Crystal; Space group; System; Functional; Density of states within about 0.4 eV of the Fermi energy [states/eV per atom]
CoNiPdSi6; P3m1, trigonal; point defect Pt_Ni, 1 in 4; DFT (PBEsol); 0.205